Compound; Space group; System; Theory; Volume [Å^3/atom]
K2PtC2; P-3m1; (11-20) biaxial strain, ε = +3%; PET-OMat-S (machine-learned potential); 25.6